| Compound | Space group | System | Theory | Remark | Result |
|---|---|---|---|---|---|
| Pt9NiSi5 | I-4m2 | - | PBEsol+DMFT | - | maximum dynamically screened moment of a d shell in the paramagnetic state 0.068 μB; largest instantaneous d-shell magnetic moment 0.970 μB |
| V6AlN | R-3 | - | PBEsol+DMFT | - | maximum dynamically screened moment of a d shell in the paramagnetic state 0.267 μB; largest instantaneous d-shell magnetic moment 1.900 μB; m*/m_band 1.390 |
| NiPt3S4 | Fmmm | - | PBEsol+DMFT | - | maximum dynamically screened moment of a d shell in the paramagnetic state 0.232 μB; largest instantaneous d-shell magnetic moment 0.984 μB; m*/m_band 1.243 |
| rhombohedral LaCuO3 | - | Mo_Cu, 1 in 8 | PBEsol+DMFT | - | maximum dynamically screened moment of a d shell in the paramagnetic state 0.245 μB; largest instantaneous d-shell magnetic moment 0.959 μB |
| YMnC2 | P63/mmc | P substituting for C, 1 in 16 | PBEsol+DMFT | - | maximum dynamically screened moment of a d shell in the paramagnetic state 2.384 μB; largest instantaneous d-shell magnetic moment 2.865 μB |
| La2FePdO6 | R-3 | neutral La vacancy, 30-atom cell | PBEsol+DMFT | not the ground state | maximum dynamically screened moment of a d shell in the paramagnetic state 4.522 μB; largest instantaneous d-shell magnetic moment 4.577 μB |
| MnFe3Ni4 | P2/m | - | PBEsol+DMFT | - | maximum dynamically screened moment of a d shell in the paramagnetic state 2.839 μB; largest instantaneous d-shell magnetic moment 3.188 μB |
| CrPt4PdP | P4/mmm | neutral P_i, 28-atom cell | PBEsol+DMFT | - | maximum dynamically screened moment of a d shell in the paramagnetic state 3.962 μB; largest instantaneous d-shell magnetic moment 4.109 μB |
| YMnPt6 | P4/mmm | neutral V_Mn, 32-atom cell | PBEsol+DMFT | - | maximum dynamically screened moment of a d shell in the paramagnetic state 4.006 μB; largest instantaneous d-shell magnetic moment 4.101 μB |
| Fe2Co2Ni | I4mm | (100)-oriented surface, 3.7 Å film | PBEsol+DMFT | - | maximum dynamically screened moment of a d shell in the paramagnetic state 2.508 μB; largest instantaneous d-shell magnetic moment 2.744 μB |
| TiAlBr6 | R-3 | - | PBEsol+DMFT | - | maximum dynamically screened moment of a d shell in the paramagnetic state 1.009 μB; largest instantaneous d-shell magnetic moment 1.456 μB |
| LaCoGe3 | I4mm | - | PBEsol+DMFT | - | maximum dynamically screened moment of a d shell in the paramagnetic state 0.082 μB; largest instantaneous d-shell magnetic moment 1.369 μB; m*/m_band 1.135 |
| Ti2Nb2CN3 | P4/mmm | (110)-oriented surface, 8.6 Å film | PBEsol+DMFT | - | maximum dynamically screened moment of a d shell in the paramagnetic state 0.125 μB; largest instantaneous d-shell magnetic moment 1.609 μB; m*/m_band 1.133 |
| Fe2Ir3RhPt3 | Cm | - | PBEsol+DMFT | not the ground state | maximum dynamically screened moment of a d shell in the paramagnetic state 2.301 μB; largest instantaneous d-shell magnetic moment 2.651 μB |
| CuMnZrS4 | Imma | - | PBEsol+DMFT | - | maximum dynamically screened moment of a d shell in the paramagnetic state 3.918 μB; largest instantaneous d-shell magnetic moment 4.046 μB |
| corundum-type dititanium trioxide | - | - | PBEsol+DMFT | - | maximum dynamically screened moment of a d shell in the paramagnetic state 0.161 μB; largest instantaneous d-shell magnetic moment 1.329 μB |